Simulation summary

1. orthorhombic HoY$_{7}$O$_{12}$ (holmium yttrium oxide) [I2$_{1}$2$_{1}$2$_{1}$, #24]: DFT-r2SCAN shear modulus 67 GPa, Young's modulus 174 GPa
2. orthorhombic CaY$_{4}$Hg$_{2}$Te$_{2}$ (calcium yttrium mercury telluride) [Cmce, #64]: r2SCAN+rVV10 shear modulus 37 GPa, Young's modulus 91 GPa
3. Na3CuTe2 [Pnma]: r2SCAN+rVV10 shear modulus 11 GPa, Young's modulus 29 GPa
4. orthorhombic HfTiGe$_{4}$ (hafnium titanium germanide) [Amm2, #38]: DFT-r2SCAN shear modulus 77 GPa, Young's modulus 190 GPa
5. Cu2CdSiSe3S [Cm]: DFT-r2SCAN shear modulus 27 GPa, Young's modulus 72 GPa
6. La3BiO [Pm-3m]: r2SCAN+rVV10 shear modulus 29 GPa, Young's modulus 77 GPa
7. Cu2ZnSiTe3S [Cm]: r2SCAN+rVV10 shear modulus 30 GPa, Young's modulus 78 GPa
8. cubic U-Mn compound UMn [Fd$\bar{3}$m, #227]: DFT-PBEsol shear modulus 82 GPa, Young's modulus 212 GPa
9. cubic Al$_{8}$SbP$_{7}$ [F$\bar{4}$3m, #216]: DFT-r2SCAN shear modulus 48 GPa, Young's modulus 122 GPa
10. rhombohedral SrPb$_{2}$SnTe$_{4}$ (strontium lead tin telluride) [R$\bar{3}$m, #166]: r2SCAN+rVV10 shear modulus 26 GPa, Young's modulus 65 GPa
11. cubic Ti-V-W compound Ti$_{2}$VW [Fm$\bar{3}$m, #225]: DFT-r2SCAN shear modulus 24 GPa, Young's modulus 69 GPa
12. orthorhombic Y$_{3}$RuO$_{7}$ (yttrium ruthenium oxide) [C222$_{1}$, #20]: DFT-r2SCAN shear modulus 83 GPa, Young's modulus 211 GPa